Computed values

We ran PBEsol on a neutral selenium antisite on the sulfur site in Y2SSe2 (space group No. 187) ((0001) biaxial strain ε = -1% (indexed on the ordered crystal's axes), 35 atoms per cell) and found that its average outward displacement of the defect's nearest neighbors is 0.093 Å and its largest displacement of a host atom is 0.138 Å.
When the neutral gallium vacancy (site 2 of 3) in ordered Ga1.5Al0.5O3 (space group No. 146) (40 atoms/cell) is calculated with r²SCAN, the average outward displacement of the defect's nearest neighbors is 0.148 Å and the largest displacement of a host atom is 0.335 Å.
When the neutral ruthenium vacancy in FeSi-type RuSi (32 atoms/cell) is calculated with LDA, the average outward displacement of the defect's nearest neighbors is -0.065 Å and the largest displacement of a host atom is 0.163 Å.
When a neutral tellurium antisite on the selenium site in ordered ZnTe0.25Se0.75 (space group No. 215) (32 atoms/cell) is calculated with r²SCAN, the average outward displacement of the defect's nearest neighbors is 0.136 Å and the largest displacement of a host atom is 0.136 Å.
We ran PBEsol on a neutral Sn vacancy (6-fold site) in Sn3GeSi2N8 (space group Imm2) (28-atom cell) and found that its average outward displacement of the defect's nearest neighbors is 0.053 Å and its largest displacement of a host atom is 0.115 Å.
We ran rev-vdW-DF2 on the neutral magnesium vacancy (site 1 of 3) in MgPbO2 (space group No. 99) (24 atoms/cell) and found that its average outward displacement of the defect's nearest neighbors is 0.034 Å.
When the neutral phosphorus vacancy in ordered InP0.5As0.5 (space group No. 160) (28 atoms/cell) is calculated with PBE, the average outward displacement of the defect's nearest neighbors is -0.188 Å and the largest displacement of a host atom is 0.701 Å.
When the neutral tin vacancy in cubic Rb2SnBr6 (36 atoms/cell) is calculated with PBE (remark: doubtful: the cell's symmetry or starting geometry may have kept it from a lower structure), the average outward displacement of the defect's nearest neighbors is -0.057 Å and the largest displacement of a host atom is 0.144 Å.
When a neutral selenium antisite on the indium site (next to 4 Se and 2 Te) in ordered InTe0.5Se0.5 (space group No. 123) (32 atoms/cell) is calculated with PBE, the average outward displacement of the defect's nearest neighbors is 0.128 Å and the largest displacement of a host atom is 0.329 Å.
We ran PBEsol on a neutral Ni vacancy (site 2 of 2) in CoNi3Si8 (space group Pmmm) (24-atom cell) and found that its average outward displacement of the defect's nearest neighbors is -0.111 Å and its largest displacement of a host atom is 0.141 Å.
When a neutral nickel antisite on the germanium site (next to 3 Ir, 1 Ni and 5 Pd) in IrPd2NiGe2 (space group No. 11) (24 atoms/cell) is calculated with PBE, the average outward displacement of the defect's nearest neighbors is -0.007 Å and the largest displacement of a host atom is 0.257 Å.
We ran PBEsol on the neutral aluminum vacancy (site 1 of 6) in ordered AlP0.5As0.5 (space group No. 8) (48 atoms/cell) and found that its average outward displacement of the defect's nearest neighbors is -0.163 Å and its largest displacement of a host atom is 0.403 Å.